Computed values

When the (01-12) surface of TlLuSe2 (space group R-3m) (ending in Se over TlLu) is calculated with r²SCAN+rVV10, the scalar surface stress ½ Tr f (positive if tensile) is 0.2 N/m.

We ran r2SCAN meta-GGA on a (1 1 2)-oriented surface of iridium aluminum germanide (IrAl4Ge) (space group I41/amd, No. 141) (top layer Al, then Al and IrGe) and found that its scalar surface stress ½ Tr f (positive if tensile) is 0.9 N/m.

When a (1 0 -1)-oriented surface of yttrium phosphide (YP5) (space group P21/m, No. 11) (top layer P, then YP2) is calculated with r2SCAN meta-GGA, the scalar surface stress ½ Tr f (positive if tensile) is 1.0 N/m.

When a (0 1 1)-oriented surface of potassium uranium selenide (KU2Se6) (space group Immm, No. 71) (top layer a half-occupied layer of K, then Se) is calculated with r²SCAN+rVV10, the scalar surface stress ½ Tr f (positive if tensile) is 0.8 N/m.

We ran r2SCAN meta-GGA on a (1 2 1)-oriented surface of palladium platinum sulfide (Pd3PtS4) (space group P42/m, No. 84) (top layer S, then S and Pt) and found that its scalar surface stress ½ Tr f (positive if tensile) is 0.7 N/m.

We ran r2SCAN meta-GGA on a (1 0 0)-oriented surface of intermetallic Li2Sr3 (space group P42/mnm, No. 136) (top layer Sr, then Sr and 2 Li) and found that its scalar surface stress ½ Tr f (positive if tensile) is 0.2 N/m.

We ran r²SCAN+rVV10 on a (0 1 1)-oriented surface of barium tin telluride (Ba2SnTe5) (space group Pnma, No. 62) (top layer 0.5 Te (out of 2 Te), then Ba, 1.5 Te (out of 2 Te) and Te) and found that its scalar surface stress ½ Tr f (positive if tensile) is 0.5 N/m.

We ran r2SCAN meta-GGA on a (1 1 1)-oriented surface of calcium iridium carbide (Ca3Ir2C) (space group C2/c, No. 15) (top layer Ca, then Ca and Ca) and found that its scalar surface stress ½ Tr f (positive if tensile) is 2.2 N/m.

When a (0 0 1)-oriented surface of Ba3Sc2O5F2 (space group I4/mmm, No. 139) (top layer F, then Ba) is calculated with r2SCAN meta-GGA, the scalar surface stress ½ Tr f (positive if tensile) is 0.7 N/m.

We ran r²SCAN+rVV10 on a (0 1 1)-oriented surface of calcium tin selenide (Ca2SnSe3) (space group Immm, No. 71) (top layer a half-occupied layer of Sn, then Se) and found that its scalar surface stress ½ Tr f (positive if tensile) is 0.4 N/m.

We ran r²SCAN+rVV10 on a (0 0 1)-oriented surface of barium copper sulfide (BaCuS3) (space group P21, No. 4) (top layer S, then S and Ba) and found that its scalar surface stress ½ Tr f (positive if tensile) is 0.4 N/m.

We ran r2SCAN meta-GGA on a (1 1 0)-oriented surface of β-Zr (space group Im-3m, No. 229) (top layer Zr, then Zr) and found that its scalar surface stress ½ Tr f (positive if tensile) is 1.8 N/m.

When a (1 0 3)-oriented surface of neodymium silver germanide (NdAg2Ge2) (space group I4/mmm, No. 139) (top layer Ag, then Ge) is calculated with r2SCAN meta-GGA, the scalar surface stress ½ Tr f (positive if tensile) is 1.0 N/m.

We ran r²SCAN+rVV10 on a (10-14)-oriented surface of ordered Sn0.5Ge0.5Te (space group R-3m, No. 166) (top layer SnGeTe2, then SnGeTe2) and found that its scalar surface stress ½ Tr f (positive if tensile) is -0.6 N/m.

We ran r2SCAN meta-GGA on a (2 1 0)-oriented surface of AgBF4 (space group Pnma, No. 62) (top layer F, then F, F and AgBF) and found that its scalar surface stress ½ Tr f (positive if tensile) is 0.6 N/m.

When a (1 0 1)-oriented surface of Sn3GeO5 (space group P21, No. 4) (top layer Sn, then Sn and 2 O) is calculated with r2SCAN meta-GGA, the scalar surface stress ½ Tr f (positive if tensile) is 0.3 N/m.

When a (0 0 1)-oriented surface of CuAl2AsSe2 (space group I-4m2, No. 119) (top layer a half-occupied layer of Cu, then Se) is calculated with r2SCAN meta-GGA, the scalar surface stress ½ Tr f (positive if tensile) is -0.1 N/m.

We ran r2SCAN meta-GGA on a (01-12)-oriented surface of potassium manganese oxide (K3Mn2O8) (space group R-3m, No. 166) (top layer O, then K) and found that its scalar surface stress ½ Tr f (positive if tensile) is 0.5 N/m.

When the (001) surface of RuP (space group Pnma) (ending in P over Ru) is calculated with r2SCAN meta-GGA, the scalar surface stress ½ Tr f (positive if tensile) is 2.4 N/m.

We ran r2SCAN meta-GGA on a (1 1 1)-oriented surface of Heusler Co2VSi (top layer a half-occupied layer of Si, then Co) and found that its scalar surface stress ½ Tr f (positive if tensile) is 2.3 N/m.

We ran r2SCAN meta-GGA on a (10-12)-oriented surface of scandium aluminum carbide (ScAl3C3) (space group P63/mmc, No. 194) (top layer a half-occupied layer of C, then Al) and found that its scalar surface stress ½ Tr f (positive if tensile) is -1.4 N/m.

We ran r2SCAN meta-GGA on a (11-20)-oriented surface of rhombohedral double perovskite Ba2BiSbO6 (top layer a half-occupied layer of O, then O) and found that its scalar surface stress ½ Tr f (positive if tensile) is 0.1 N/m.

We ran r2SCAN meta-GGA on a (11-20)-oriented surface of nickel scandium chloride (NiSc7Cl12) (space group R-3, No. 148) (top layer Cl, then Cl and Cl) and found that its scalar surface stress ½ Tr f (positive if tensile) is 0.0 N/m.

We ran r2SCAN meta-GGA on a (2 0 1)-oriented surface of intermetallic Pu2Pt2In (space group P4/mbm, No. 127) (top layer Pt, then Pu) and found that its scalar surface stress ½ Tr f (positive if tensile) is 0.7 N/m.